Computed values

| compound | case | theory | remark | E$_m$ of the substitutional Mo–Rh vacancy pair along [$\bar{1}$01] [eV] | E$_m$ of the substitutional Mo–Rh vacancy pair along [1$\bar{2}$1] [eV] |
|---|---|---|---|---|---|
| Mo diffusion along the coincidence interface of Rh(111) with O-terminated α-quartz SiO$_2$(0001) | coincidence-site match of 13:4 surface cells, θ = 13.9°, SiO$_2$ strain -1.5%, -1.5% | RPBE | the same calculation in r2SCAN missed its lab check; an idealized interface | 2.77 | 2.77 |